{"compound": "β-Si₃N₄(0001) with a NH₂ coverage of 6.0 nm⁻² and a NH coverage of 6.0 nm⁻²", "system": "etch step (*N)2(*NH)Si(NH2) + HCl(g) → (*N)2(*NH)SiCl + NH3(g) (HCl replacing NH2), surface unit cell of 1.50 nm²", "method": "ωB97M-V//r²SCAN+rVV10 with a CCSD(T) cluster correction", "remark": "not checked against measurements", "reaction energy at infinite separation of both reactants and products [eV]": -0.42, "ΔE from separated reactants to adsorbed products, prior to desorption [eV]": -0.69, "reaction energy of the product desorption step [eV]": 0.27}
{"compound": "wurtzite InN", "space_group": "P63mc", "system": "Zr on In's site, charge +1, no free-carrier scattering, 1e20 defects/cm³, 300 K, relaxation-time approximation", "method": "r²SCAN + T-matrix and Boltzmann transport", "remark": "this method missed its lab check on dopants that give free carriers; the defect's scattering is probably a little low", "frequency up to which the spectral thermal conductivity integrates to 50% of κ_lat [THz]": 2.0, "phonon mean free path Λ corresponding to a normalized cumulative thermal conductivity of 50% [nm]": 310}
{"compound": "O interstitial near the o-Hf₀.₅Zr₀.₅O₂(100)/a-SiO₂ interface", "system": "1.6 Å into the orthorhombic Hf0.5Zr0.5O2 from interface 2, bonded to 2 Hf + 1 O + 1 Zr at charge +2, bonded to 1 Hf + 2 Zr at charge -2", "method": "HISS", "remark": "one site in one model; the same calculation in HSE06 missed its lab check", "Et − EV (+1/0, o-Hf₀.₅Zr₀.₅O₂) [eV]": 1.48}
{"compound": "ZrF₃-NH₂ (solvent: water)", "system": "prior to attack on the bond marked by the dash", "method": "ωB97M-V/SMD//B3LYP-D4", "Wiberg bond order (WBO) of the zirconium–nitrogen bond to the leaving group": 1.03, "IAO charge on the central Zr atom [e]": 2.00, "q_IAO(leaving N) [e]": -0.97, "E_HOMO [eV]": -9.881, "LUMO energy (may be a diffuse state) [eV]": 0.636}
{"compound": "S/4H-SiC(112̄0) at 14.9 S per nm², starting from the bare surface", "system": "surface unit cell of 1.07 nm²", "method": "r²SCAN+rVV10", "remark": "a rebuilt layer, which a real surface needn't reach; from a provisional projection", "mean S–Si bond ICOHP for added S coordinated by 1 C and 1 Si atoms [eV]": -6.13, "mean S-Si bond order ICOBI for added S bonded to 1 C and 1 Si": 0.84, "mean ICOHP(S–C) for added S with 1 C and 1 Si neighbours [eV]": -8.71, "⟨ICOBI⟩_S–C bond order for added S with 1 C and 1 Si neighbours": 1.03}
{"compound": "the reactant complex of the gas-phase reaction Mo(N(CH3)2)4 + cyclo[OSiH2OSiH2] → Mo(OSiH2OSiH2N(CH3)2)(N(CH3)2)3", "system": "singlet; second reactant: a molecular model of a siloxane ring of two Si; surface modeled: silica", "method": "ωB97X-D3(BJ) (ωB97X-V for some structures)", "entropy relative to the separated reactants at 298 K and 1 bar [J/(mol K)]": -187.2}
{"compound": "ZrO₂ (polar orthorhombic, No. 29) doped with Ca and Ta on 6.25% and 12.5% of the cation sites respectively", "system": "zero stress, single Zr₂₆Ta₄Ca₂O₆₄ SQS, homogeneous polarization switching via the tetragonal phase", "method": "PBEsol", "remark": "not checked against measurements", "energy barrier to polarisation reversal, ΔEb [meV per formula unit]": 34.9, "reaction energy of polarization switching, E_final − E_initial, without dopant rearrangement [meV per formula unit]": -11.1, "Psp (half the switching charge along c) [μC cm⁻²]": 52.3}
{"compound": "Al substituting for Si at the coincidence interface of tetragonal MoSi₂(110) with Si-terminated 3C-SiC(111)", "system": "1 solute per 0.71 nm², 4:9 surface unit cell match, twist angle 0.1°, SiC strain -2% and -2.3%", "method": "r²SCAN", "remark": "not checked against measurements; an idealized interface, with no sites tried inside the SiC", "free-surface segregation energy from a substitutional site in bulk MoSi₂ (negative if bound), solute on the MoSi₂ fracture surface [eV]": -0.22}
{"compound": "a-In–Ga–Zn–O with cation ratio In:Ga:Zn = 3:1:1", "system": "In atom (bonded to 6 O; 3.42 Å from the defect) at an O vacancy (charge +2; the missing O was bonded to 1 In, 1 Ga and 1 Zn; nearest metals In at 2.1 Å, Ga at 2.1 Å, Zn at 2.4 Å, In at 3.2 Å and Ga at 3.3 Å)", "method": "r²SCAN", "remark": "not checked against measurements; a learned potential made the glass; without the cell's charged background, about 0.2 eV higher per unit of positive charge; with the core hole its sign may differ", "initial-state In 1s core-level binding energy shift relative to the In average in the defect-free film [eV]": 0.34, "initial-state indium 1s core-electron binding energy minus that of the same atom without the defect [eV]": 0.05}
{"compound": "ferroelectric LiTaO₃", "space_group": "R3c, no. 161", "system": "Ce_Ta defect", "method": "r²SCAN with HSE06 band edges", "remark": "a further charge may be stable; not checked against measurements", "highest stable defect charge state [e]": 3, "lowest stable charge state [e]": -2}
{"compound": "Cu substituting for Al at the RuAl(110)/N-terminated TiN(111) coincidence interface", "system": "1 solute per 1.64 nm², 13:21 surface unit cell match, twist angle 11.3°, TiN strain 1.7% and -1.2%", "method": "RPBE", "remark": "the same calculation in r2SCAN missed its lab check; an idealized interface, with no sites tried inside the TiN", "solute-induced change in the work of separation per solute atom in the Rice-Wang model, solute on the RuAl side after fracture (negative = embrittling) [eV]": -0.09}
{"compound": "cubic GaP", "system": "(Cd_Ga + O_P) complex, charge -1, spin 1/2, about C3v symmetry, nucleus: Ga with 4 P at 2.36 to 2.37 Å, 3.99 Å from the atom with the most spin, mean of 3 alike", "method": "HSE06", "remark": "this charge is never the stable one; probably depends on the cell's size; rough, as it's sensitive to the k-mesh; the isotropic part lacks core polarization", "smallest-magnitude principal value of the ⁶⁹Ga hyperfine tensor [MHz]": 31.7, "middle principal value of A(⁶⁹Ga) by magnitude [MHz]": 32.4, "gallium-69 hyperfine parameter along the principal axis of strongest coupling [MHz]": 36.5}